## Sr3AsBr3 (space group Pm-3m)
PBEsol results
enthalpy of formation: -1.93 eV atom⁻¹

## Pt4Si (space group I4/m)
PET-MAD-S 1.6 (machine-learned potential) results
enthalpy of formation: -0.24 eV atom⁻¹